## MgCd2Zn5S8 [P3m1]
r2SCAN meta-GGA results
minimum optical phonon frequency ω_min at the Γ point (imaginary modes negative): 24.50 1/cm
direction-averaged lattice contribution to the thermal conductivity at room temperature: 8.752 W/(m K)
lattice thermal conductivity perpendicular to the c axis at room temperature: 10.22 W/(m K)
lattice thermal conductivity in the c direction at room temperature: 5.817 W/(m K)
mean phonon thermal conductivity κ_ph at room temperature, excluding phonon-isotope scattering: 9.130 W/(m K)

## Cu5Ge [Cmmm]
PBEsol+D3(BJ) results
remark: doubtful: it includes the strain energy of another functional's geometry
E_form: 0.0 eV/atom

## Cr5Cu [P2/m]
AM05 results
theoretical energy gap: 0.0 eV

## CaZr2Ir2 [I4/mmm], biaxially strained by +1.5% in the (001) plane
HSE06 hybrid DFT results
electronic density of states near the Fermi level (within about 0.2 eV): 0.582 states/eV per atom
E_strain: 5.165 meV atom⁻¹
mean in-plane stress σ_∥ (positive = tensile): 2.333 GPa